According to PBEsol, a kink in the A step (close-packed, with a square microfacet) on the (111) surface of Rh [Fm-3m] (unreconstructed, from the vicinal (9 7 13) surface with kinks 6.7 Å apart and terraces 8.9 Å wide) (remark: the same calculation in r2SCAN+rVV10 missed its lab check) has a kink formation energy of 232 meV, a mean distance between thermal kinks (estimated at 25 °C for independent kinks) of 1100 nm, a mean distance between thermal kinks (estimated at 200 °C for independent kinks) of 39 nm and a mean distance between thermal kinks (estimated at 400 °C for independent kinks) of 7.5 nm.